Task: estimate the HSE06 result for the Si vacancy near the interface of a SiO$_2$ layer on 4H-SiC(11-20) (4-fold C-coordinated site in 4H-SiC, 5.3 Å away from interface 1) (remark: one site in one model; this method missed its lab check).
Answer: (-1/-2) charge transition level above the VBM of 4H-SiC 2.40 eV, depth of the -1/-2 charge transition level below the conduction band edge of 4H-SiC 0.74 eV, thermodynamic charge-state transition energy (-1/-2) measured from the valence band top of amorphous SiO$_2$ 4.79 eV, separation between the amorphous SiO$_2$ conduction-band edge and the -1/-2 trap level, E$_C$ − E$_t$ 2.69 eV, (-2/-3) charge transition level above the VBM of 4H-SiC 2.75 eV and depth of the -2/-3 charge transition level below the conduction band edge of 4H-SiC 0.38 eV